Calculated properties

We ran DFT-r2SCAN on a dilute B solute on Ge's site in hexagonal Pd2Ge (P-62m) (remark: with a chemical potential of -1.15 eV for the replaced atom) and found that its heat of solution from its element is 0.02 eV. We ran DFT-r2SCAN on a dilute B solute on Ge's site in HfGe2 (Cmcm) (remark: with a chemical potential of -0.06 eV for the replaced atom) and found that its heat of solution from its element is 0.56 eV. We ran DFT-r2SCAN on a dilute Zr impurity in As2 Ni4 Y1 (P4<sub>2</sub>/mnm) (remark: it replaces Y; with a chemical potential of -2.67 eV for the replaced atom) and found that its heat of solution from its element is -2.11 eV. When a dilute In impurity in N4 Nb1 Ti3 (Pm-3m) is calculated with DFT-r2SCAN (remark: it replaces Nb; with a chemical potential of -1.65 eV for the replaced atom), the heat of solution from its element is 2.49 eV. We ran DFT-r2SCAN on a dilute P impurity in B27 TiSi (remark: it replaces Si; with a chemical potential of -0.59 eV for the replaced atom) and found that its heat of solution from its element is -1.12 eV. When dilute B incorporated on the Ge sublattice in Ge1 Ta3 (I-4) is calculated with DFT-r2SCAN (remark: with a chemical potential of -1.24 eV for the replaced atom), the heat of solution from its element is -1.18 eV. We ran DFT-r2SCAN on dilute C incorporated on the Si sublattice in Si2 Zr1 (Cmcm) (remark: with a chemical potential of -0.01 eV for the replaced atom) and found that its heat of solution from its element is 2.05 eV. We ran DFT-r2SCAN on a dilute Al impurity in half-Heusler NiZnSb (remark: it replaces Zn; with a chemical potential of -0.22 eV for the replaced atom) and found that its heat of solution from its element is -0.77 eV. When a dilute Bi impurity in Cr2 Ta1 (P6<sub>3</sub>/mmc) is calculated with DFT-r2SCAN (remark: it replaces Cr; with a chemical potential of 0.0 eV for the replaced atom), the heat of solution from its element is 2.18 eV. We ran DFT-r2SCAN on a dilute Ta solute in Ti2Ge3Si (C2221) (remark: it replaces Ti; with a chemical potential of -1.33 eV for the replaced atom) and found that its heat of solution from its element is -0.93 eV. We ran DFT-r2SCAN on a dilute Ga impurity in rock-salt TiN (Fm-3m) (remark: it replaces Ti; with a chemical potential of -2.86 eV for the replaced atom) and found that its heat of solution from its element is 1.47 eV. When a dilute Si impurity in β-V<sub>2</sub>N (P-31m) is calculated with DFT-r2SCAN (remark: it replaces V; with a chemical potential of -0.57 eV for the replaced atom), the heat of solution from its element is 2.15 eV. We ran DFT-r2SCAN on a dilute Sb impurity in orthorhombic NiGe (Pnma) (remark: it replaces Ge; with a chemical potential of -0.23 eV for the replaced atom) and found that its heat of solution from its element is 0.40 eV. When a dilute Cu impurity in Ni3 Sn4 (C2/m) is calculated with DFT-r2SCAN (remark: it replaces Ni; with a chemical potential of -0.42 eV for the replaced atom), the heat of solution from its element is 0.06 eV. When a dilute Mn impurity in β-brass (CuZn) (Pm-3m) is calculated with DFT-r2SCAN (remark: it replaces Zn; with a chemical potential of -0.18 eV for the replaced atom), the heat of solution from its element is 0.07 eV. We ran DFT-r2SCAN on a dilute Te solute in CaZnGe (P63/mmc) (remark: it replaces Ge; with a chemical potential of -1.14 eV for the replaced atom) and found that its heat of solution from its element is -0.96 eV.